At the r2SCAN meta-GGA level, Au on Si's site in α-Si3N4 in P31c (on the 6c site with 4 N neighbours at a mean 1.74 Å) shows a Bader charge of the Au atom in charge state +2 of 1.17 e, a Bader charge of the Au atom in charge state 0 of 0.98 e, a Bader charge of the Au atom in charge state -2 of 0.55 e and a Bader charge of the Au atom in charge state -3 of 0.25 e.
According to r2SCAN meta-GGA, Au_Ti in rutile titanium(IV) oxide has a Bader charge of the Au atom in charge state +1 of 1.81 e, a Bader charge of the Au atom in charge state -1 of 1.35 e, a Bader charge of the Au atom in charge state -2 of 1.11 e and a Bader charge of the Au atom in charge state -3 of 0.86 e.